Compound & Space group & Case & Functional & Remark & Result \\
\hline
Ag & Fm-3m & Ta on Ag's site at the top of the slip by 1/6[11-2] on (111) & PBEsol on r2SCAN geometries & not checked against measurements & E_seg at the site nearest the fault plane, negative for binding 0.078 eV; segregation energy at the lowest-energy site near the fault (negative = bound) 0.009 eV \\
Ni(cyclo[CCHCHCHCH])Cp adsorbed on Al/Ni-terminated NiAl(110) & - & - & rev-vdW-DF2 & this method missed its lab check & reaction energy of formation from solid nickel, gaseous CH4 and gaseous H2 11.06 eV \\
iridium (111) surface with adsorbed Al(CH3) & - & simulation cell of 1.03 nm² in the surface plane & r2SCAN+rVV10//rev-vdW-DF2 & not checked against measurements; a forced packing, past saturation & average formation energy per adsorbed species at 11.6 per square nanometre, referred to solid aluminum and the gases CH4 and H2 -0.92 eV \\
hydroxylated α-cristobalite SiO2(101) with 4.9 single silanols per nm² & - & reaction O-Zr(C5H5)(NMe2)2* → O-ZrH(C5H5)(NMe2)* + MeN=CH2 (β-hydride elimination; following O-H* + ZrCp(NMe2)3 → O-Zr(C5H5)(NMe2)2* + HNMe2; the grafted Zr is bonded to one O of the surface), 1.63 nm² slab cell & ωB97M-V//r2SCAN+rVV10 with a CCSD(T) cluster correction & not checked against measurements & activation barrier 2.02 eV; reverse barrier from the adsorbed products 0.35 eV; overall energy barrier including desorption (largest rise from any state to a later one) 2.33 eV \\
bare (100) face of W & - & one impact of a neutral 8 eV He atom, incident along the normal, on a line that passes 1.65 Å from W at the top and 1.80 Å from W at the top, slab at 0 K, at the moment of the greatest force on the projectile & PBEsol on r2SCAN geometries & not checked against measurements; one trajectory, not a mean & system potential energy measured from that of the unperturbed target and the free projectile 7.09 eV \\
the reaction (CH3)3CN* + O* → CH3C(CH2)(CH3)N* + OH* on Mo(321) & - & - & optB88-vdW//rev-vdW-DF2 & the same calculation in rev-vdW-DF2 missed its lab check & reaction barrier referenced to the separately adsorbed reactants 1.44 eV \\
SrPtIn & Pnma & r2SCAN cell and atomic positions, with c > a > b & PBEsol + Boltzmann transport with a constant relaxation time & the same calculation in r2SCAN missed its lab check on Hall coefficients for a constant mean free path; so anisotropic that a polycrystal's value can lie far from the mean & ordinary R_H at 295 K (H ∥ a, low-field limit, negative if electron-like) 5.45 ×10⁻¹⁰ m³/C; low-field Hall coefficient R_0 for H ∥ b at T = 295 K -0.370 ×10⁻¹⁰ m³/C; low-field ordinary R_H (295 K, H ∥ c) 2.67 ×10⁻¹⁰ m³/C; ordinary Hall coefficient R_0 in the weak-field limit at 295 K, averaged over directions (negative for electron-like carriers) 2.58 ×10⁻¹⁰ m³/C \\
gaseous TiF2(NH2) & - & name: amidodifluorotitanium & ωB97M-V without VV10//ωB97X-D3(BJ) & - & dipole moment 2.35 D \\
gas-phase elimination of atomic fluorine from C2F6⁺ yielding C2F5⁺ & - & parent molecule: hexafluoroethane & ωB97M-V//ωB97X-D3(BJ) & not checked against measurements & D(0 K) 2.16 eV \\
He + Rh system (two neutral atoms in free space) & - & head-on impact, CM-frame energies, lowest electronic state obtained & scalar-relativistic Hartree-Fock & not checked against measurements & r_min at 1 eV 1.721 angstrom; r_min at 3 eV 1.413 angstrom; r_min at 10 eV 1.112 angstrom; r_min at 30 eV 0.868 angstrom; r_min at 100 eV 0.626 angstrom; r_min at 300 eV 0.4415 angstrom \\
one Na atom on free-standing monolayer 1H-MoS2 with one S vacancy in the upper face, at 4% biaxial tension & - & where it lands from above, in a periodic sheet of 80 atoms & r2SCAN+rVV10 & - & energy of the highest occupied state referenced to the atom-side vacuum level -5.29 eV; lowest unoccupied level relative to vacuum on the atom side -4.65 eV \\
Zn at the Σ5 symmetric tilt grain boundary on the (310) plane with [001] tilt axis in fcc Cu & - & one solute per 0.81 nm² of boundary area & DFT-PBEsol & the same calculation in r2SCAN missed its lab check & solute binding energy at the most stable site relative to a substitutional site in bulk Cu, negative if bound -0.19 eV \\
Ti + Co system (two neutral atoms in free space) & - & lowest-energy state found, with respect to the isolated atoms & scalar-relativistic LDA & not checked against measurements & interatomic potential at 0.5 Å 1056.7 eV; interatomic potential at 0.6 Å 530.3 eV; interatomic potential at 0.7 Å 279.4 eV; interatomic potential at 0.8 Å 154.5 eV; interatomic potential at 0.9 Å 87.41 eV; interatomic potential at 1 Å 48.37 eV \\
Sc-doped polar orthorhombic ZrO2 (Pca2₁) with Sc on 6.25% of cation sites and charge-compensating vacancies on 1.56% of O sites & - & (111) film, ε_xx = ε_yy = +3%, single SQS cell (Zr30Sc2O63) & r2SCAN+rVV10 & the polar phase is strongly distorted & Born effective charge Z* of Sc (average) 3.95 e; Born effective charge Z* of Zr (average) 5.34 e; Born effective charge Z* of O (average) -2.67 e \\
ZrO2(-111) (monoclinic, clean surface) & - & C atom (bonded to 3 H and N; one of 4 alike) of intact adsorbed Hf(NEtMe)4, θ = 0.75 nm⁻² & HSE06 ΔSCF on r2SCAN+rVV10 geometries & not checked against measurements & binding-energy offset of the C 1s photoemission line from that of C bonded to one N and 3 H in Hf(NMeEt)4 gas -0.79 eV \\
CH3(ads) → CH2(ads) + H(ads) on Al3Sc(111) with mixed Al/Sc termination & - & - & harmonic transition-state theory on optB88-vdW//rev-vdW-DF2 & the same calculation in rev-vdW-DF2 missed its lab check on barriers & log10 k_f(200 °C) in s⁻¹ 3.2; log10 k_f(300 °C) in s⁻¹ 4.9; log10 k_f(400 °C) in s⁻¹ 6.1; common logarithm of the rate constant of the back reaction in s⁻¹ per site, at 300 °C and unit coverages 1.5 \\
the first transition state in the aqueous cleavage of the Si-C bond of Si(OH)3-CH2CH2SiH3 (a cluster model of SiC or SiCO) by acid hydrolysis with H3O⁺ & - & 3 further explicit waters, etchant at 1 mol/L, dissociative path; at this point: Si-C breaks and 2 H transfers & B3LYP-D4/C-PCM & - & length of the Si–C bond to the leaving group 2.008 angstrom; imaginary frequency magnitude 748 cm^-1 \\
amorphous In-Ga-Zn oxide (In:Ga:Zn = 4:2:3) & - & O atom (bonded to 1 In and 2 Ga; 3.54 Å from the defect) at an O vacancy holding one H (charge -1; as H on metal; the missing O was bonded to 3 In; nearest metals In at 1.4 Å, In at 2.1 Å, In at 2.3 Å, Zn at 2.9 Å and Zn at 3.3 Å) & DFT (r2SCAN) & not checked against measurements; a learned potential made the glass; it may ionize in a larger cell; metals trap two of the electrons, and in HSE06 such forms are almost never as stable as charge +1; without the cell's charged background, about 0.2 eV higher per unit of positive charge; with the core hole its sign may differ & initial-state O 1s core-level binding energy shift relative to the O average in the defect-free film -0.36 eV; defect-induced initial-state shift in the O 1s binding energy of the same atom -0.18 eV \\
addition WOF4(g) + H2(g) → WH(OH)F4(g) & - & - & PBE0-D3(BJ)//ωB97X-D3(BJ) & not checked against measurements & enthalpy barrier at 298 K with respect to the free reactants on the singlet potential energy surface 182.1 kJ mol⁻¹ \\
diamond cubic Si & Fd-3m & As on Si's site next to Pt on Si's site, charge 0, spin 1/2, about Cs symmetry, nucleus: Si with 4 Si at 2.35 to 2.36 Å, 3.85 Å from the atom with the most spin, mean of 2 alike & hybrid DFT (HSE06) & - & ∫(ρ↑ − ρ↓) dV over the atom's Voronoi cell 0.043 electrons; s-orbital spin population in the atom's PAW sphere 0.003 electrons; local p-channel spin population (PAW-sphere projection) 0.009 electrons; d-projected spin magnetization within the atom's PAW sphere 0.004 electrons \\
M-phase (P21/c) Hf0.5Zr0.5O2 (100) film with 2 layers of metal ions and vacuum on both sides & - & Hf/Zr/Hf/Zr plane sequence, bare faces & r2SCAN+rVV10 & not checked against measurements; the k-mesh can miss a band edge & E_ea relative to the bulk conduction-band edge (mean of both sides) 3.30 eV \\
amorphous HfO2/amorphous Al2O3 heterostructure & - & Hf atom (bonded to 1 H at 1.98 Å and 6 O at 2.03 to 2.30 Å; bonded to the added H; 5.7 Å into the amorphous HfO2 from the interface) at interstitial H (charge -1; 4.2 Å into the amorphous HfO2 from the interface) in a stack & HSE06 ΔSCF & atoms' shifts narrowly missed their lab check; one small model of the interface; includes a wider rearrangement of the stack; the frozen core made Hf's shifts 21% too large in test molecules & hafnium 4f binding energy minus its average over the interior of the amorphous HfO2 lacking the defect -0.57 eV \\
amorphous mixed oxide of indium, gallium and zinc in the atomic proportions 4:1:1 & - & O atom (neighbours In at 2.06 Å (which has 5 O), In at 2.13 Å (5 O), In at 2.21 Å (5 O), In at 2.45 Å (5 O); 2.4 Å from the defect) at an O vacancy (charge +2; the missing O was bonded to 2 In and 2 Ga; nearest metals Ga at 2.2 Å, In at 2.3 Å, In at 2.5 Å, Ga at 2.8 Å and Zn at 3.3 Å) & r2SCAN with a full core hole & such values missed their lab check; a learned potential made the glass; includes a lasting rearrangement of the glass & O K-edge XAS onset shift vs. the same atom in the defect-free structure 0.13 eV; defect-induced shift of the same atom's O K-edge absorption centroid -0.10 eV \\
Al substituting for Ni at the NiAl(110)/Ta-terminated WC-type TaN(0001) coincidence interface & - & interface area per antisite atom 1.51 nm², commensurate at 13:20 surface cells, 16.1° twist, TaN strains 1.5% / -0.6% & RPBE & the same calculation in r2SCAN missed its lab check; an idealized interface, with no sites tried inside the TaN; the conductor would break within itself first & per-antisite change in the ideal work of separation (Rice–Wang), NiAl fracture surface, negative if embrittling -0.18 eV \\
SiH2CH2CHCH2 on the Si-terminated PtSi(011) surface (axes b < a < c) & - & - & rev-vdW-DF2 & - & minimum bond length from adsorbed-species carbon to surface silicon 1.95 angstrom; minimum bond length from adsorbed-species silicon to surface platinum 2.45 angstrom; maximum C–C bond distance in the adsorbate 1.57 angstrom; adsorbate C–Si bond length 1.92 angstrom; d_max(Si-H) within the adsorbate 1.51 angstrom \\
the gas-phase ion-pair formation e⁻ + P(O)H2 → P(O)H⁺ + H⁻ + e⁻ & - & - & CCSD(T)//ωB97X-D3(BJ) & not checked against measurements & E_th (thermochemical, 0 K) 11.63 eV \\
zinc-blende InAs & F-43m & Ge on As's site, charge -1, no free-carrier scattering & PBEsol (partly with r2SCAN force constants) + T-matrix and Boltzmann transport & the same calculation in r2SCAN missed its lab check on dopants that give free carriers; the defect's scattering is probably a little low; the change in the bonds probably reaches beyond the atoms calculated; the host's gap nearly or wholly closes in this functional & defect density threshold for 10% suppression of κ_ph at T = 300 K 7.7e+19 cm⁻³ \\
dissociation of HCHO* into HCO* and H* on Si-terminated hexagonal MoSi2(10-11) & - & - & r2SCAN+rVV10//rev-vdW-DF2 & not checked against measurements & reaction energy with each species adsorbed separately 0.15 eV \\
AlMe2Cl adsorbed on hydroxylated MgO(111), with 13.1 bridging OH per nm² & - & coverage 1.09 per nm², intact & r2SCAN+rVV10 & - & net atoms-in-molecules (Bader) charge on the adsorbate 0.02 e; ΔE_vac on adsorption 2.21 eV \\
amorphous indium-gallium oxide (3:1 In:Ga) & - & O atom (bonded to 2 In and 1 Ga at 1.87 to 2.15 Å), quenched sample no. 3, free of defects & DFT (r2SCAN) & such values missed their lab check; a learned potential made the glass & ¹⁷O quadrupolar coupling constant C_Q 5.57 MHz; asymmetry parameter of the nuclear quadrupole interaction 0.24 \\
β-Si3N4(0001) termination carrying 6.0 OH + 6.0 NH per nm² & - & Hf atom (bonded to 4 Cl, and to O of the surface) of intact adsorbed HfCl4, θ = 0.67 nm⁻² & PBEsol ΔSCF on r2SCAN+rVV10 geometries & its lab check passed, but had no case like this; the surface is metastable, as it has a lower form; its calibration, in a metal, may not carry over; a bond of the surface opens; less sure for a transition metal in a compound & Hf 4f7/2 XPS binding energy referred to the vacuum level of the surface before adsorption and calibrated to a single measured peak 22.48 eV \\
RuAl & Pm-3m & slip by 1/2[1-11] on the (110) plane & RPBE on r2SCAN geometries & not checked against measurements & γ_us (normal and lateral relaxation) 894 mJ/m² \\